Relaxed structures from a DFT study of an N vacancy near the interface of Si3N4 on the polar faces of Al0.25Ga0.75N

They can include metastable forms and reference structures, such as a clean host or a free molecule. Learned potentials proposed many of the starting structures, and made any amorphous part.

A reaction's end (Al20Ga55H23N145Si50, charge +1), relaxed in r2SCAN:
293
Lattice="11.4786 0 0 -0.4415 11.4701 0 -0.3003 -0.2072 23.7841" pbc="T T T"
H 7.211 10.346 0.022
N 10.197 1.193 0.475
N 0.041 6.62 0.546
N 9.174 4.398 0.683
N 6.984 1.983 0.777
N 3.83 2.714 0.838
N 0.747 3.512 0.84
N 6.084 5.027 0.76
N 2.119 8.9 0.836
N 10.556 9.677 0.812
N 4.307 11.084 0.794
N 1.632 0.416 0.95
N 3.096 5.808 0.936
N 8.296 7.368 0.911
N 5.234 8.044 0.899
N 7.456 10.426 1
Ga 8.736 2.496 1.233
Ga 10.131 7.854 1.319
Al 9.239 10.965 1.297
Ga 6.533 0.288 1.432
Ga 3.354 0.896 1.438
Al 0.397 1.675 1.355
Ga 5.685 3.193 1.393
Ga 2.574 4.101 1.446
Ga 10.948 4.866 1.395
Ga 7.83 5.569 1.434
Al 4.758 6.271 1.438
Ga 1.788 7.051 1.367
Al 0.831 10.187 1.404
Ga 6.977 8.633 1.526
Ga 3.895 9.331 1.49
N 8.773 2.53 3.243
N 9.211 10.945 3.219
N 0.344 1.767 3.268
N 10.951 4.855 3.305
N 10.087 7.85 3.282
N 0.846 10.084 3.319
N 6.515 0.223 3.372
N 3.477 0.969 3.384
N 5.65 3.335 3.351
N 2.564 4.071 3.395
N 7.81 5.556 3.359
N 4.812 6.34 3.363
N 1.725 7.123 3.365
N 6.931 8.622 3.436
N 3.883 9.33 3.416
Ga 1.669 0.456 3.9
Ga 10.076 1.255 3.915
Ga 6.984 2.031 3.923
Ga 0.793 3.536 3.949
Ga 9.188 4.3 3.939
Al 3.032 5.842 3.914
Ga 10.528 9.658 3.909
Ga 7.436 10.441 3.949
Ga 3.891 2.773 3.973
Al 6.073 5.071 3.966
Ga -0.045 6.619 3.972
Ga 8.312 7.351 3.958
Al 5.202 8.087 4.003
Al 2.124 8.866 3.984
Ga 4.331 11.155 4.018
N 2.983 5.868 5.845
N 1.671 0.484 5.882
N 10.066 1.256 5.866
N 6.965 1.984 5.896
N 3.878 2.783 5.917
N 0.758 3.58 5.904
N 9.232 4.326 5.894
N 6.084 5.067 5.856
N -0.047 6.579 5.926
N 8.305 7.376 5.897
N 5.171 8.146 5.886
N 2.146 8.873 5.893
N 10.507 9.669 5.869
N 7.389 10.471 5.902
N 4.351 11.149 5.97
Al 6.525 0.239 6.511
Ga 3.445 0.994 6.52
Ga 0.351 1.777 6.503
Ga 8.736 2.529 6.496
Ga 5.649 3.286 6.527
Ga 2.552 4.079 6.511
Al 10.961 4.83 6.508
Ga 7.849 5.577 6.489
Ga 4.754 6.343 6.519
Al 1.701 7.112 6.474
Ga 10.083 7.877 6.493
Ga 6.953 8.661 6.492
Al 3.881 9.389 6.502
Ga 0.806 10.165 6.507
Ga 9.172 10.947 6.492
N 6.506 0.253 8.419
N 8.729 2.543 8.443
N 10.967 4.835 8.411
N 7.795 5.576 8.431
N 1.701 7.123 8.374
N 10.061 7.905 8.435
N 6.914 8.65 8.446
N 3.907 9.366 8.4
N 9.152 10.962 8.44
N 3.414 1.047 8.48
N 0.37 1.765 8.466
N 5.609 3.32 8.491
N 2.592 4.048 8.483
N 4.801 6.351 8.492
N 0.804 10.222 8.512
Al 1.689 0.544 9.023
Ga 9.178 4.348 9.024
Ga -0.062 6.638 9.026
Ga 8.273 7.374 9.01
Al 5.194 8.125 9.041
Ga 2.15 8.88 9.04
Ga 10.455 9.695 9.049
Ga 4.286 11.177 9.045
Ga 10.057 1.272 9.063
Ga 6.957 2.033 9.079
Al 3.879 2.796 9.091
Ga 0.816 3.567 9.105
Al 6.08 5.064 9.059
Ga 2.996 5.851 9.105
Ga 7.381 10.439 9.06
N 1.64 0.564 10.917
N 8.299 7.398 10.926
N 5.16 8.142 10.944
N 10.048 1.325 11.015
N 3.878 2.8 10.999
N 9.187 4.355 10.954
N 6.098 5.037 10.964
N -0.026 6.702 10.961
N 10.43 9.757 11.05
N 7.379 10.441 11.027
N 4.235 11.102 10.991
N 7.025 2.019 11.058
N 0.802 3.554 11.114
N 2.926 5.915 11.067
N 2.137 8.9 11.069
Ga 0.783 10.226 11.258
Ga 10.96 4.918 11.531
Ga 6.435 0.214 11.589
Al 0.324 1.774 11.58
Al 8.778 2.614 11.56
Ga 5.649 3.254 11.631
Ga 7.84 5.636 11.605
Ga 4.756 6.318 11.578
Ga 10.053 7.918 11.585
Ga 6.952 8.626 11.571
Al 3.894 9.345 11.632
Ga 3.418 1.001 11.665
Al 1.645 7.168 11.717
Ga 9.076 11.061 11.689
Ga 2.591 4.105 11.787
H 3.438 0.994 13.233
H 0.32 1.484 13.157
H 0.194 10.378 13.234
H 0.384 11.122 13.195
N 6.114 0.055 13.436
N 9.014 2.935 13.366
N 10.845 5.245 13.477
N 8.104 5.76 13.526
N 4.985 6.164 13.477
N 9.971 7.856 13.485
N 6.966 8.297 13.462
N 1.36 7.391 13.597
N 3.99 8.803 13.643
N 5.605 3.158 13.746
N 2.971 4.308 13.661
N 9.061 -0.043 13.766
H 6.581 3.431 13.925
H 0.043 4.581 13.885
Si 9.197 4.555 13.949
Si 8.386 7.42 14.023
H 4.269 9.725 14.023
Si -0.228 6.911 14.147
Si 5.47 7.664 14.08
Si 4.571 4.689 14.226
H 0.519 2.612 14.264
H 9.35 10.895 14.278
Si 5.719 1.38 14.514
Si 8.932 1.693 14.538
Si 6.994 11.168 14.48
Si 2.393 8.396 14.563
N 0.621 3.329 14.992
Si 2.22 3.883 15.127
N 7.363 1.377 15.153
N 1.691 0.597 15.321
Si 1.15 10.335 15.307
N 9.27 4.23 15.604
N 10.859 10.456 15.561
N 10.227 1.729 15.694
N 3.419 2.713 15.69
N 8.486 7.848 15.73
N 4.744 0.456 15.794
N 5.717 7.657 15.78
N 6.631 10.173 15.798
N -0.366 6.802 15.892
Si 10.696 3.367 16.026
N 4.719 4.841 15.956
Si 0.021 0.665 16.058
Si 3.106 1.144 16.135
H 9.104 4.994 16.248
N 2.857 7.945 16.174
N 1.968 5.233 16.253
Si 7.071 8.586 16.321
Si 4.564 3.341 16.847
Si 9.818 7.572 16.783
Si 4.448 7.889 16.84
Si 5.327 10.849 16.817
H 6.488 2.096 16.979
Si 0.519 5.729 17.021
N 1.379 9.996 17.022
Si 3.458 5.393 17.079
Si -0.303 10.141 17.244
N 4.315 9.547 17.443
N -0.366 4.168 17.462
N 5.726 2.37 17.601
Si 2.603 9.096 17.637
H 6.844 6.018 17.699
N -0.131 0.282 17.826
N 2.601 1.344 17.759
N 10.311 8.878 17.847
N 9.428 6.395 17.956
N 4.13 6.652 18.019
N 7.11 8.753 18.031
N 6.884 0.113 18.063
N 3.504 3.984 18.052
H 2.114 0.569 18.185
N 0.644 6.719 18.47
H 8.735 2.113 18.556
Si 7.953 5.958 18.663
Si 2.695 2.704 18.789
Si 7.399 10.345 18.769
Si 10.085 3.856 18.901
Si 5.919 1.26 19.038
N 9.668 2.178 18.951
N 8.377 4.394 19.208
Si 10.598 6.48 19.244
Si 10.39 0.662 19.254
N 2.19 8.77 19.325
N 9.009 10.65 19.38
Si 10.126 9.262 19.547
Si 6.53 8.102 19.602
Si 4.314 6.236 19.733
N 4.997 -0.109 19.833
N 1.337 2.988 19.834
N 3.868 2.252 19.942
N 10.958 4.936 19.933
Si 1.634 7.206 19.862
N 5.457 4.863 20.04
N 7.524 6.831 20.112
N 2.597 5.803 20.169
N 9.928 7.729 20.202
N 4.93 7.894 20.178
N 6.667 9.73 20.201
N 6.431 2.442 20.259
Si 7.133 4.014 20.311
N 2.166 0.28 20.375
Si 1.15 4.608 20.486
N -0.004 9.857 20.49
Si 1.745 10.023 20.508
Si 4.92 3.33 20.624
Si 3.796 0.709 20.663
Si 4.808 9.705 20.701
Si 1.146 1.561 20.916
N 11.006 0.914 20.989
H -0.36 10.697 20.968
Si 8.715 7.336 21.343
H 0.192 8.198 21.405
N 0.727 7.33 21.453
N 3.164 9.858 21.594
Si 7.289 10.069 21.797
N 8.388 0.258 22.017
N 7.354 4.303 22.046
N 0.784 4.796 22.195
N 9.56 5.993 22.225
N 8.232 8.716 22.19
H 7.581 0.804 22.344
N 4.091 0.935 22.338
N 4.504 3.631 22.266
N 5.559 10.138 22.293
Si 9.819 1.237 22.37
N 1.673 2.267 22.404
N 10.111 3.012 22.378
H 5.472 6.13 22.384
Si -0.153 6.208 22.519
Si 8.963 4.379 22.696
Si 5.764 4.741 22.791
Si 4.074 10.826 22.836
Si 3.425 2.399 22.905
Si 0.372 3.321 22.902
H 1.9 8.674 23.599
H 10.204 9.444 23.571
H 7.939 7.328 23.684
H 4.958 7.897 23.662

A reaction's end (Al20Ga55H23N145Si50, charge +1), relaxed in r2SCAN:
293
Lattice="11.4786 0 0 -0.4415 11.4701 0 -0.3003 -0.2072 23.7841" pbc="T T T"
H 7.21 10.346 0.02
N 10.195 1.193 0.472
N 0.039 6.62 0.543
N 9.173 4.398 0.68
N 6.983 1.983 0.774
N 3.829 2.715 0.836
N 0.746 3.512 0.838
N 6.083 5.027 0.757
N 2.118 8.9 0.833
N 10.555 9.678 0.809
N 4.306 11.085 0.791
N 1.631 0.416 0.947
N 3.094 5.808 0.933
N 8.295 7.368 0.908
N 5.233 8.044 0.896
N 7.455 10.426 0.997
Ga 8.735 2.496 1.23
Ga 10.13 7.855 1.317
Al 9.238 10.965 1.294
Ga 6.532 0.288 1.429
Ga 3.353 0.896 1.435
Al 0.396 1.675 1.352
Ga 5.684 3.193 1.391
Ga 2.573 4.101 1.443
Ga 10.947 4.866 1.393
Ga 7.829 5.569 1.431
Al 4.756 6.272 1.435
Ga 1.787 7.051 1.365
Al 0.83 10.187 1.401
Ga 6.976 8.634 1.524
Ga 3.893 9.331 1.488
N 8.772 2.529 3.24
N 9.209 10.945 3.216
N 0.343 1.767 3.265
N 5.649 3.335 3.348
N 10.95 4.855 3.302
N 10.086 7.85 3.28
N 0.845 10.084 3.316
N 6.513 0.223 3.37
N 3.476 0.969 3.381
N 2.563 4.071 3.392
N 7.809 5.556 3.356
N 4.811 6.34 3.36
N 1.724 7.123 3.363
N 6.93 8.622 3.434
N 3.882 9.33 3.414
Ga 1.668 0.456 3.897
Ga 10.075 1.255 3.913
Ga 6.982 2.031 3.921
Ga 0.792 3.536 3.946
Ga 9.187 4.3 3.937
Al 3.031 5.842 3.911
Ga 10.527 9.658 3.907
Ga 7.435 10.441 3.946
Ga 3.889 2.773 3.97
Al 6.071 5.071 3.963
Ga -0.046 6.619 3.97
Ga 8.311 7.351 3.955
Al 5.201 8.087 4
Al 2.123 8.866 3.981
Ga 4.33 11.155 4.015
N 2.982 5.868 5.842
N 1.67 0.485 5.88
N 10.065 1.256 5.863
N 6.964 1.984 5.894
N 3.877 2.783 5.914
N 0.757 3.58 5.902
N 9.231 4.326 5.891
N 6.082 5.067 5.853
N -0.048 6.58 5.923
N 8.304 7.376 5.894
N 5.17 8.147 5.883
N 2.144 8.873 5.89
N 10.506 9.669 5.867
N 7.388 10.471 5.9
N 4.35 11.149 5.967
Al 6.524 0.239 6.509
Ga 3.444 0.994 6.517
Ga 0.35 1.777 6.501
Ga 8.735 2.529 6.493
Ga 5.648 3.287 6.524
Ga 2.551 4.079 6.509
Al 10.96 4.83 6.505
Ga 7.848 5.577 6.487
Ga 4.753 6.343 6.517
Al 1.7 7.112 6.471
Ga 10.082 7.877 6.49
Ga 6.952 8.661 6.49
Al 3.879 9.389 6.499
Ga 0.805 10.165 6.504
Ga 9.171 10.947 6.489
N 6.505 0.253 8.417
N 8.728 2.543 8.44
N 10.966 4.835 8.408
N 7.794 5.576 8.428
N 1.7 7.123 8.371
N 10.06 7.905 8.433
N 6.913 8.65 8.444
N 3.906 9.366 8.397
N 9.151 10.962 8.438
N 3.413 1.047 8.477
N 0.369 1.765 8.464
N 5.608 3.32 8.489
N 2.59 4.048 8.48
N 4.799 6.351 8.489
N 0.803 10.222 8.509
Al 1.687 0.544 9.021
Ga 9.176 4.348 9.021
Ga -0.063 6.638 9.023
Ga 8.272 7.374 9.007
Al 5.193 8.125 9.039
Ga 2.149 8.88 9.037
Ga 10.454 9.695 9.047
Ga 4.285 11.177 9.043
Ga 10.056 1.272 9.06
Ga 6.956 2.033 9.077
Al 3.878 2.795 9.088
Ga 0.815 3.567 9.103
Al 6.079 5.064 9.057
Ga 2.995 5.851 9.102
Ga 7.38 10.439 9.057
N 1.639 0.564 10.915
N 8.298 7.398 10.924
N 5.158 8.142 10.942
N 10.047 1.325 11.012
N 3.877 2.8 10.997
N 9.186 4.355 10.951
N 6.097 5.037 10.961
N -0.027 6.702 10.959
N 10.429 9.756 11.047
N 7.378 10.441 11.024
N 4.234 11.102 10.988
N 7.024 2.019 11.056
N 0.801 3.554 11.111
N 2.925 5.915 11.064
N 2.136 8.9 11.067
Ga 0.782 10.226 11.255
Ga 10.959 4.918 11.529
Ga 6.434 0.214 11.586
Al 0.323 1.775 11.578
Al 8.777 2.614 11.558
Ga 5.648 3.254 11.629
Ga 7.839 5.636 11.603
Ga 4.755 6.318 11.575
Ga 10.051 7.918 11.582
Ga 6.951 8.626 11.568
Al 3.893 9.345 11.629
Ga 3.417 1.001 11.663
Al 1.643 7.168 11.714
Ga 9.075 11.061 11.687
Ga 2.59 4.105 11.784
H 3.438 0.995 13.231
H 0.319 1.487 13.155
H 0.186 10.377 13.23
H 0.387 11.117 13.193
N 6.113 0.055 13.433
N 9.012 2.935 13.364
N 10.843 5.245 13.475
N 8.103 5.76 13.524
N 4.984 6.164 13.474
N 9.97 7.856 13.483
N 6.964 8.298 13.46
N 1.358 7.391 13.594
N 3.989 8.803 13.64
N 5.603 3.158 13.743
N 2.969 4.308 13.659
N 9.059 -0.043 13.763
H 6.579 3.431 13.922
H 0.042 4.581 13.882
Si 9.196 4.555 13.947
Si 8.385 7.42 14.02
H 4.268 9.725 14.021
Si -0.23 6.911 14.145
Si 5.469 7.663 14.078
Si 4.569 4.689 14.224
H 0.517 2.613 14.261
H 9.349 10.895 14.275
Si 5.717 1.38 14.512
Si 8.931 1.693 14.535
Si 6.992 11.168 14.477
Si 2.392 8.396 14.56
N 0.619 3.329 14.991
Si 2.218 3.884 15.125
N 7.362 1.377 15.15
N 1.69 0.597 15.319
Si 1.15 10.335 15.306
N 9.269 4.23 15.601
N 10.859 10.456 15.558
N 10.225 1.729 15.692
N 3.417 2.714 15.687
N 8.485 7.848 15.727
N 4.742 0.456 15.792
N 5.715 7.657 15.777
N 6.63 10.173 15.795
N -0.367 6.802 15.89
Si 10.695 3.367 16.024
N 4.718 4.841 15.954
Si 0.019 0.665 16.056
Si 3.104 1.144 16.133
H 9.102 4.994 16.246
N 2.855 7.946 16.172
N 1.967 5.234 16.251
Si 7.069 8.586 16.318
Si 4.563 3.341 16.845
Si 9.816 7.572 16.78
Si 4.447 7.89 16.838
Si 5.326 10.849 16.815
H 6.487 2.096 16.976
Si 0.518 5.729 17.019
N 1.378 9.997 17.021
Si 3.457 5.393 17.076
Si -0.304 10.141 17.242
N 4.314 9.547 17.441
N -0.367 4.168 17.46
N 5.724 2.37 17.599
Si 2.602 9.096 17.636
H 6.842 6.018 17.696
N -0.133 0.282 17.824
N 2.6 1.345 17.757
N 10.309 8.878 17.844
N 3.502 3.984 18.05
N 9.427 6.395 17.953
N 4.128 6.653 18.017
N 7.109 8.753 18.029
N 6.883 0.113 18.06
H 2.114 0.569 18.183
N 0.643 6.719 18.468
H 8.733 2.114 18.555
Si 7.952 5.958 18.661
Si 2.693 2.705 18.787
Si 7.398 10.345 18.767
N 9.667 2.178 18.949
Si 10.084 3.856 18.899
Si 5.919 1.259 19.036
N 8.376 4.393 19.206
Si 10.596 6.48 19.241
Si 10.389 0.662 19.252
N 2.189 8.77 19.322
N 9.007 10.65 19.377
Si 10.124 9.262 19.544
Si 6.528 8.102 19.6
Si 4.312 6.236 19.731
N 4.996 -0.107 19.831
N 1.333 2.988 19.831
N 3.864 2.254 19.942
N 10.957 4.937 19.931
Si 1.633 7.206 19.86
N 5.455 4.863 20.038
N 7.523 6.832 20.11
N 2.595 5.803 20.166
N 9.927 7.73 20.2
N 4.928 7.894 20.176
N 6.666 9.73 20.198
N 6.429 2.442 20.256
Si 7.132 4.015 20.308
N 2.165 0.281 20.373
Si 1.148 4.608 20.484
N -0.005 9.857 20.486
Si 1.744 10.024 20.505
Si 4.918 3.331 20.622
Si 3.794 0.71 20.66
Si 4.806 9.705 20.699
Si 1.145 1.561 20.913
N 11.005 0.914 20.987
H -0.362 10.697 20.965
Si 8.714 7.337 21.34
H 0.191 8.198 21.402
N 0.725 7.33 21.451
N 3.163 9.858 21.591
Si 7.288 10.069 21.794
N 8.386 0.259 22.015
N 7.353 4.303 22.043
N 0.782 4.797 22.192
N 9.559 5.994 22.223
N 8.231 8.717 22.187
H 7.579 0.805 22.341
N 4.09 0.936 22.335
N 4.504 3.631 22.264
N 5.558 10.138 22.291
Si 9.818 1.237 22.368
N 1.672 2.267 22.401
N 10.11 3.012 22.375
H 5.47 6.13 22.381
Si -0.155 6.208 22.517
Si 8.961 4.38 22.693
Si 5.763 4.741 22.788
Si 4.072 10.826 22.833
Si 3.424 2.4 22.902
Si 0.37 3.321 22.899
H 1.899 8.674 23.596
H 10.203 9.444 23.569
H 7.938 7.328 23.682
H 4.957 7.898 23.659

A reaction's end (Al20Ga55H23N145Si50, charge +1), relaxed in r2SCAN:
293
Lattice="11.4786 0 0 -0.4415 11.4701 0 -0.3003 -0.2072 23.7841" pbc="T T T"
H 7.224 10.339 0.019
N 10.194 1.197 0.469
N 0.042 6.628 0.537
N 9.175 4.404 0.679
N 6.983 1.984 0.776
N 3.828 2.713 0.836
N 0.747 3.518 0.837
N 6.083 5.026 0.759
N 2.119 8.902 0.836
N 10.555 9.681 0.812
N 4.301 11.08 0.782
N 1.63 0.419 0.945
N 3.096 5.808 0.936
N 8.296 7.371 0.91
N 5.235 8.044 0.902
N 7.456 10.427 0.999
Ga 8.734 2.499 1.235
Ga 10.132 7.858 1.321
Al 9.239 10.969 1.3
Ga 6.53 0.287 1.427
Ga 3.353 0.894 1.438
Al 0.397 1.679 1.353
Ga 5.683 3.192 1.396
Ga 2.575 4.101 1.45
Ga 10.95 4.872 1.395
Ga 7.83 5.572 1.435
Al 4.757 6.272 1.442
Ga 1.788 7.053 1.369
Al 0.83 10.19 1.405
Ga 6.978 8.634 1.532
Ga 3.894 9.331 1.493
N 8.775 2.53 3.244
N 9.211 10.948 3.22
N 0.345 1.769 3.266
N 10.954 4.859 3.306
N 10.089 7.852 3.283
N 0.847 10.086 3.318
N 6.513 0.222 3.37
N 3.478 0.968 3.383
N 5.65 3.335 3.353
N 2.565 4.071 3.398
N 7.811 5.558 3.36
N 4.812 6.341 3.367
N 1.726 7.124 3.366
N 6.933 8.624 3.442
N 3.884 9.332 3.418
Ga 1.669 0.458 3.905
Ga 10.079 1.256 3.922
Ga 6.984 2.03 3.925
Ga 9.19 4.301 3.942
Al 3.031 5.844 3.92
Ga 10.53 9.661 3.913
Ga 3.89 2.771 3.979
Ga 0.793 3.535 3.954
Al 6.074 5.071 3.969
Ga -0.043 6.623 3.981
Ga 8.316 7.354 3.963
Al 5.202 8.09 4.008
Al 2.124 8.868 3.988
Ga 7.439 10.445 3.954
Ga 4.33 11.155 4.025
N 1.673 0.486 5.881
N 10.071 1.254 5.874
N 6.968 1.983 5.898
N 3.878 2.78 5.924
N 0.759 3.576 5.911
N 9.236 4.326 5.896
N 6.087 5.067 5.858
N 2.982 5.87 5.852
N -0.044 6.583 5.936
N 8.312 7.379 5.903
N 5.171 8.15 5.893
N 2.147 8.875 5.894
N 10.511 9.672 5.869
N 7.396 10.474 5.908
N 4.35 11.15 5.979
Al 6.527 0.238 6.517
Ga 3.439 0.992 6.537
Ga 0.358 1.772 6.522
Ga 8.74 2.527 6.499
Ga 5.651 3.284 6.529
Ga 2.553 4.079 6.516
Al 10.964 4.831 6.513
Ga 7.854 5.579 6.491
Ga 4.756 6.343 6.519
Al 1.703 7.121 6.488
Ga 10.09 7.888 6.509
Ga 6.957 8.664 6.495
Al 3.876 9.389 6.515
Ga 0.808 10.168 6.519
Ga 9.181 10.945 6.509
N 6.511 0.25 8.424
N 8.733 2.541 8.446
N 10.972 4.834 8.416
N 7.802 5.579 8.433
N 1.706 7.138 8.391
N 6.919 8.651 8.447
N 3.899 9.363 8.416
N 3.404 1.041 8.501
N 0.381 1.753 8.488
N 5.609 3.317 8.493
N 2.593 4.049 8.487
N 4.804 6.347 8.489
N 10.074 7.924 8.453
N 0.809 10.227 8.502
N 9.168 10.956 8.459
Ga 9.181 4.346 9.023
Ga -0.059 6.641 9.026
Ga 8.285 7.382 9.008
Al 5.198 8.122 9.033
Ga 4.287 11.176 9.048
Al 1.684 0.516 9.084
Ga 10.062 1.271 9.078
Ga 6.96 2.03 9.08
Al 3.877 2.792 9.094
Ga 0.82 3.559 9.113
Al 6.085 5.062 9.054
Ga 2.998 5.855 9.101
Ga 2.129 8.908 9.087
Ga 10.495 9.715 9.106
Ga 7.393 10.438 9.065
N 8.314 7.401 10.925
N 5.177 8.128 10.934
N 1.636 0.545 10.984
N 10.045 1.33 11.026
N 3.876 2.799 11.003
N 9.188 4.352 10.954
N 6.106 5.033 10.958
N -0.024 6.701 10.965
N 7.385 10.44 11.032
N 4.237 11.097 10.994
N 7.024 2.015 11.06
N 0.802 3.55 11.118
N 2.933 5.911 11.068
N 2.129 8.915 11.112
N 10.452 9.775 11.107
Ga 10.961 4.914 11.524
Ga 6.437 0.208 11.585
Al 0.321 1.77 11.616
Al 8.774 2.614 11.564
Ga 5.648 3.251 11.621
Ga 7.848 5.64 11.591
Ga 4.765 6.308 11.569
Ga 10.064 7.93 11.587
Ga 6.964 8.625 11.562
Al 3.907 9.329 11.599
Ga 0.777 10.245 11.602
Ga 3.42 0.999 11.676
Al 1.65 7.17 11.685
Ga 9.08 11.067 11.71
Ga 2.585 4.099 11.784
H 0.253 1.536 13.193
H 3.508 1.019 13.252
N 6.092 0.029 13.427
N 8.979 2.949 13.374
H 0.663 10.365 13.375
N 10.842 5.234 13.469
N 8.106 5.775 13.51
N 4.995 6.126 13.477
N 10.004 7.847 13.492
N 6.999 8.287 13.456
N 1.383 7.354 13.598
N 4.082 8.695 13.616
N 5.58 3.139 13.735
N 2.95 4.306 13.665
N 9.033 -0.014 13.768
H 6.556 3.402 13.926
H 0.029 4.559 13.88
Si 9.181 4.565 13.943
Si 8.416 7.422 14.014
H 4.3 9.621 14.024
Si -0.224 6.879 14.15
Si 5.541 7.606 14.075
Si 4.559 4.654 14.223
H 0.474 2.63 14.268
H 9.332 10.942 14.297
Si 5.668 1.36 14.487
Si 8.884 1.709 14.543
Si 2.584 8.133 14.501
H 2.179 9.692 14.492
Si 6.974 11.174 14.472
N 0.583 3.347 15
Si 0.908 10.491 15.03
N 7.312 1.38 15.145
Si 2.194 3.875 15.13
N 1.6 0.684 15.324
N 10.698 10.56 15.504
N 9.241 4.278 15.603
N 10.151 1.78 15.736
N 3.392 2.705 15.69
N 8.496 7.85 15.721
N 4.7 0.446 15.773
N 5.738 7.635 15.784
N 6.614 10.168 15.783
N -0.367 6.779 15.887
Si 10.654 3.407 16.027
N 4.713 4.822 15.95
Si -0.052 0.733 16.092
Si 3.06 1.136 16.125
N 2.892 7.871 16.14
H 9.076 5.052 16.234
N 1.964 5.224 16.26
Si 7.077 8.588 16.308
N 1.293 9.879 16.702
Si 4.55 3.324 16.839
Si 9.816 7.554 16.773
Si 5.301 10.849 16.789
Si 4.474 7.877 16.855
H 6.465 2.074 16.956
Si 0.512 5.716 17.021
Si 3.461 5.38 17.077
Si -0.337 10.13 17.137
N 4.261 9.552 17.377
N -0.382 4.174 17.467
Si 2.536 9.108 17.488
N 5.711 2.354 17.588
H 6.837 6.005 17.696
N -0.108 0.259 17.822
N 2.585 1.324 17.76
N 10.305 8.881 17.806
N 6.863 0.104 18.042
N 3.499 3.972 18.049
N 9.417 6.393 17.952
N 4.145 6.636 18.014
N 7.092 8.755 18.019
H 2.036 0.585 18.174
H 8.769 2.099 18.491
N 0.628 6.717 18.453
Si 7.944 5.951 18.662
Si 2.688 2.695 18.786
Si 7.386 10.348 18.752
N 9.679 2.168 18.941
Si 10.081 3.853 18.908
Si 5.909 1.257 19.025
N 8.375 4.388 19.21
Si 10.587 6.48 19.24
N 2.133 8.816 19.207
Si 10.394 0.651 19.255
N 9 10.65 19.352
Si 10.124 9.269 19.506
Si 6.524 8.104 19.595
Si 4.312 6.237 19.729
N 4.988 -0.107 19.816
N 1.332 2.998 19.83
Si 1.625 7.233 19.814
N 3.863 2.25 19.937
N 10.953 4.941 19.933
N 5.452 4.862 20.038
N 2.589 5.829 20.145
N 7.517 6.833 20.106
N 6.425 2.438 20.248
N 9.917 7.743 20.178
N 4.919 7.901 20.158
N 6.661 9.734 20.188
Si 7.13 4.007 20.311
N 2.154 0.295 20.36
Si 1.733 10.04 20.45
Si 1.148 4.623 20.479
N -0.012 9.865 20.454
Si 4.915 3.328 20.619
Si 3.787 0.706 20.654
Si 4.797 9.71 20.68
Si 1.139 1.57 20.914
N 11 0.915 20.985
H -0.373 10.682 20.966
Si 8.712 7.348 21.332
N 0.721 7.345 21.419
H 0.181 8.209 21.376
N 3.148 9.858 21.546
Si 7.278 10.074 21.788
N 8.379 0.263 22.01
N 7.354 4.302 22.043
N 0.787 4.808 22.188
N 9.561 6.005 22.213
N 8.223 8.723 22.18
H 7.572 0.811 22.333
N 4.077 0.929 22.329
N 4.504 3.626 22.262
N 5.543 10.133 22.276
Si 9.813 1.241 22.369
N 1.669 2.274 22.399
N 10.112 3.019 22.371
H 5.469 6.125 22.381
Si -0.15 6.222 22.507
Si 8.963 4.388 22.692
Si 5.762 4.737 22.791
Si 4.058 10.818 22.821
Si 3.422 2.396 22.903
Si 0.372 3.332 22.899
H 1.897 8.676 23.599
H 10.203 9.449 23.572
H 7.938 7.329 23.684
H 4.961 7.897 23.665
